DFT results

Task: estimate the PBEsol ΔSCF on r²SCAN+rVV10 geometries result for a Mo atom (bonded to 2 O and 2 Cl, and to O of the surface) of intact adsorbed MoO2Cl2 on Ru(0001)-p(2×2)-O (θ = 1/4, hcp sites) (at a coverage of 0.99/nm²) (remark: its lab check passed, but had no case like this; its calibration, in a metal, may not carry over; at best metastable, as a reacted form is lower; about the mean of a spin-split line; less sure for a transition metal in a compound).
Answer: binding energy Eb of the molybdenum 3d5/2 level with respect to the Fermi energy after calibration to one experimental line 229.30 eV

Task: estimate the DFT (r2SCAN) result for polar orthorhombic (Pca2_1) Hf0.5Zr0.5O2, Y on 3.12% of cation sites, Sc on 3.12% of cation sites, compensating O vacancies on 1.56% of O sites (fully relaxed, single Hf15Zr15YScO63 SQS) (remark: not checked against measurements).
Answer: isotropic aggregate bulk modulus, (KV + KR)/2 210 GPa and Hill-averaged shear modulus 104 GPa

Q: What does rev-vdW-DF2 give for epitaxial V strained to the in-plane lattice of Cu(100) (remark: the same calculation in r2SCAN+rVV10 missed its lab check on wetting; the program warned about an electronic state)?
A: The Eb(1 ML) = (E_slab + N E_atom − EML/slab)/N is 4.78 eV.

Task: estimate the rev-vdW-DF2 result for an adlayer of CH3O on Si-terminated TaSi2(10-12) (1.53 nm² cell).
Answer: work function at an adsorbate density of 0.7 nm⁻² 4.49 eV, adsorbate Bader charge, averaged over the adlayer, at 0.7 adsorbates/nm² -0.80 e, work function at an adsorbate density of 2.6 nm⁻² 3.48 eV, adsorbate Bader charge, averaged over the adlayer, at 2.6 adsorbates/nm² -0.82 e, work function at an adsorbate density of 3.9 nm⁻² 3.27 eV and adsorbate Bader charge, averaged over the adlayer, at 3.9 adsorbates/nm² -0.82 e

Q: What does RPBE//r²SCAN+rVV10 give for the reaction SiH4(g) + Cl* → SiH3* + HCl(g) (exchange with a surface group; the two bonds swap partners) at a surface Ge atom next to Ge on Cl-covered Si(001)-2×1 (2.36 nm² cell) (remark: not checked against measurements; other bonds change too)?
A: The Ea (relative to the adsorbed state) is 2.24 eV, the apparent barrier referenced to separated reactants is 2.33 eV and the Ea,rev (from adsorbed products) is 1.11 eV.

Task: estimate the r²SCAN+rVV10 result for zinc blende AlN with Zn on 8.33% of the cation sites and Si on 8.33% of the cation sites (stress-free, one quasi-random Al40Zn4Si4N48 cell).
Answer: cell volume normalised by the number of cation sites 20.77 Å3

Q: What does r²SCAN+rVV10 give for a free-standing (001) film of 6 cation layers cut from rutile (P42/mnm) GeO2 (bare) (remark: not checked against measurements)?
A: The surface stress along the 4.40 Å cell edge (tensile positive) is 4.65 N/m, the diagonal component of the surface stress tensor perpendicular to the 4.40 Å lattice vector (tension taken as positive) is 4.64 N/m and the abs. shear surface stress (along the 4.40 Å cell axis) is 0.00 N/m.

Q: What does HSE06-D3(BJ)//r²SCAN+rVV10 give for the reaction O-H* + O-Ti(OiPr)3* → (O)2Ti(OiPr)2* + iPrOH (later ligand exchange; following O-H* + Ti(OiPr)4 → O-Ti(OiPr)3* + iPrOH; the grafted Ti is bonded to one O and one OH of the surface) on anatase TiO2(001) with a terminal hydroxyl coverage of 4.7 OH/nm² (1.28 nm² surface cell) (remark: not checked against measurements)?
A: The overall reaction energy, products separated is 1.45 eV, the energy change of reaction to the separated products at the most favorable site identified is 0.56 eV, the pre-desorption reaction energy (to adsorbed products) is 0.09 eV and the desorption energy of the gaseous product is 1.36 eV.

Task: estimate the PBEsol on HSE06 geometries result for La on Al's site in α-Al2O3 (space group R-3c) (charge +1, spin 1/2, about C1 symmetry, nucleus: O with 4 Al at 1.88 to 2.22 Å and 1 O at 2.08 Å, with the most spin).
Answer: Fermi contact hyperfine coupling a_iso of ¹⁷O -34.1 MHz, ¹⁷O anisotropic HFCC A_aniso (A∥ = A_iso + 2A_aniso) -60.9 MHz, ¹⁷O quadrupole coupling constant -5.20 MHz and ∫(ρ↑ − ρ↓) dV over the atom's Voronoi cell 0.379 electrons

Task: estimate the RPBE//r²SCAN+rVV10 result for the removal of one surface atom as SiF4(g) on rearranged form of amorphous Si3N4 with F and NH, after replacing 1.7 N per nm² by 3 F each (1.16 nm² surface cell) (remark: not checked against measurements; a rebuilt layer, which a real surface needn't reach; an upper bound; one patch of a glass that a learned potential made).
Answer: lowest-energy removal cost among the sites examined, any ligands taken off the surface 3.74 eV

Task: estimate the optB88-vdW//rev-vdW-DF2 result for dissociation of adsorbed CHNH into adsorbed CNH and an adsorbed H atom on Si-terminated IrSi(011) (axes b < a < c) (remark: not checked against measurements).
Answer: ΔE_rxn (species adsorbed separately) 0.48 eV

Task: estimate the rev-vdW-DF2//r²SCAN+rVV10 result for a full inhibitor layer of pyridine (bound by pyridine → C5H4N* + ½ H2) on pristine Pt(111) (grafting density 4.2 molecules/nm², 1.67 nm² simulation cell) (remark: r2SCAN+rVV10 missed its lab check on layers' densities and losses).
Answer: total reaction energy of the layer divided by its number of molecules -1.06 eV and reaction energy of re-inserting the least stable molecule into the layer -0.74 eV

Task: estimate the scalar-relativistic r²SCAN result for the xenon–thallium neutral-atom pair in isolation (collision treated classically, repulsive wall only, lowest state found, as a function of relative translational energy) (remark: not checked against measurements).
Answer: momentum-transfer cross section at 100 eV 6.31 Å², momentum-transfer cross section at 300 eV 4.06 Å², momentum-transfer cross section at 1000 eV 2.36 Å² and momentum-transfer cross section at 3000 eV 1.31 Å²

Q: What does r²SCAN-D4/SMD//B3LYP-D4 give for the aqueous cleavage of the Si-O bond of Si(OH)2-O in the ring Si(OH)2O(SiH2O)3 (a cluster model of SiO2) by HF with H3O⁺ (reactants plus 3 explicit H2O, preformed etchant complex conc. 1 M, associative mechanism) (remark: this method missed its lab check)?
A: The reactant-complex free energy at 25 °C, referenced to the free reactants is 20.3 kJ mol⁻¹, the Gibbs free energy of the first transition state (Si-F bond formation and 3 H transfers) relative to the separated reactants at 25 °C is 56.7 kJ mol⁻¹, the Gibbs energy of the addition intermediate at 25 °C measured from the isolated reactants is 31.1 kJ mol⁻¹, the relative Gibbs energy of TS2 at 25 °C (Si-O cleavage and 2 H transfers, separated reactants set to zero) is 50.4 kJ mol⁻¹ and the Gibbs free energy of the product complex relative to the separated reactants at 25 °C is 15.5 kJ mol⁻¹.

Task: estimate the RPBE//rev-vdW-DF2 result for the (101) surface plane of ZrAl3 intermetallic (space group I4/mmm, #139) (outer planes as cut: Al/Zr/Al/Zr at depths of 0.0/0.5/1.0/1.4 Å, axes: 4.0 × 4.0 × 17.3 Å) (remark: not checked against measurements).
Answer: γ_surf (at mid-range chemical potentials) 1.7 J/m²

Task: estimate the RPBE//r²SCAN+rVV10 result for the reaction 1/2 H2(g) → H(surface) on initially bare NiSi(010), in the setting Pnma, whose b is the shortest axis, after adsorbing 21.3 H per nm² (1.13 nm² cell) (remark: not checked against measurements; a rebuilt layer, which a real surface needn't reach; the starting surface has a lower form).
Answer: ΔEr averaged over coverage from 0 to this value -0.03 eV and mean reaction energy between 14.2 nm⁻² and this coverage 0.15 eV

Task: estimate the a collision-limit estimate on r²SCAN-D4//PBE0-D3(BJ) result for the gas-phase reaction AlHF2 → AlHF + F (remark: not checked against measurements).
Answer: log10 of the upper-bound first-order rate constant (s⁻¹) in the high-pressure limit at 200 °C -53.7, log10 of the upper-bound first-order rate constant (s⁻¹) in the high-pressure limit at 300 °C -41.3 and log10 of the upper-bound first-order rate constant (s⁻¹) in the high-pressure limit at 400 °C -32.6

Q: What does PBE0-D3(BJ)//ωB97X-D3(BJ) give for the gas-phase dissociation 1,3-C4H6 → CH2CHCHCH + H (parent molecule: 1,3-butadiene) (remark: not checked against measurements)?
A: The bond dissociation energy (BDE) at 0 K is 4.61 eV.

Task: estimate the HSE06 on r²SCAN geometries result for an O atom (bonded to 2 In and 2 Zn at 2.09 to 2.16 Å) in non-crystalline In–Ga–Zn oxide with [In]:[Ga]:[Zn] = 4:2:3 (no defects, quench #3) (remark: such values missed their lab check; a learned potential made the glass; the sign means little, as η is near 1).
Answer: ¹⁷O quadrupolar coupling constant C_Q 1.97 MHz

Task: estimate the B2GP-PLYP-D3(BJ)//ωB97X-D3(BJ) result for dissociative electron capture by gaseous HfH3(SH) to form the HfH3⁻ anion and neutral SH (remark: not checked against measurements; a ground state's spin is unsure).
Answer: thermochemical threshold Eth(0 K) 3.88 eV

Q: What does HSE06 on r²SCAN+rVV10 geometries give for B1-phase GaN with Ca occupying 25% and Ti occupying 25% of cation sites (fully relaxed, single Ga24Ca12Ti12N48 SQS) (remark: this method missed its lab check)?
A: The theoretical bandgap energy (counting any defect levels) is 2.6 eV.

Task: estimate the DFT (r2SCAN) result for glide on (111) with slip vector 1/6[-1-12] in tantalum carbide (TaC) (space group Fm-3m, #225) (remark: not checked against measurements).
Answer: γus (normal relaxation only) 1685 mJ/m², position of the unstable stacking fault as a fraction of the slip vector (normal relaxation only) 0.53, theoretical shear strength from the maximum slope of the γ-surface slip path, with relaxation only perpendicular to the slip plane 27.13 GPa and γ-surface energy at the full slip vector, atoms relaxed only perpendicular to the slip plane 606 mJ/m²

Task: estimate the LAK ΔSCF on r²SCAN geometries result for an In atom (neighbours O at 2.12, 2.14, 2.20 and 2.25 Å; H at 1.87 Å; nearest metal Zn at 2.98 Å; 1.87 Å from the defect) at an O vacancy holding one H (charge +1; as H on metal; the missing O was bonded to 2 In and 2 Zn; nearest metals In at 2.0 Å, Zn at 2.2 Å, Zn at 2.2 Å, In at 2.6 Å and Zn at 3.2 Å) in non-crystalline InGaZnO4 (remark: not checked against measurements; a learned potential made the glass; without the cell's charged background, about 0.2 eV higher per unit of positive charge).
Answer: In 3d core-level binding energy shift relative to the In average in the defect-free film 0.64 eV

Q: What does RPBE//rev-vdW-DF2 give for the reaction HI* → H* + I* on Sc/Si-terminated ScSi(010) (axes c < a < b) (remark: not checked against measurements; the program warned about an electronic state)?
A: The ΔE_rxn (species adsorbed separately) is -2.47 eV.